DFT results

At the RPA+ on r²SCAN's orbitals level, diffusion of the Zr_Ga-V_Ga complex in β-gallium sesquioxide (q = -2) (remark: r2SCAN's barrier changed by -0.36 eV from the smaller supercell to the larger, so it may not be converged in the cell's size; this method missed its lab check) shows a migration barrier (along [0 1 0]) of 2.23 eV. At the HSE06 hybrid DFT level, He hopping between interstitial positions in ordered zinc-blende GeSi (q = 0) shows a migration barrier (in all three dimensions) of 0.70 eV.